compound & symmetry & system & method & remark & emission width at 0 K (hole capture at charge -2) [eV] \\
\hline
rutile SnO2 & P42/mnm & Ag on Sn's site, net spin 2 μB at charge -1 and 1 μB at charge -2 & DD-r²SCAN & such values missed their lab check & 0.52 \\